Interstitial Na in C (space group Fd-3m) (charge -1) was studied in HSE06 (remark: from a small supercell, whose images affect the defect strongly), where its Na–C distance (6th to 7th nearest C atoms) equals 1.89 angstrom, its Na–C stretching force constant for the 6th to 7th nearest C atoms equals 15.6 eV/Å², its Na–C distance (8th to 9th nearest C atoms) equals 1.93 angstrom and its Na–C stretching force constant for the 8th to 9th nearest C atoms equals 13.6 eV/Å².